[HSE] BaSr2RhO5 (Immm, No. 71), (010) face, 8.9 Å thick film (remark: doubtful: it includes the strain energy of another functional's geometry): E_surf = 1.32 J/m2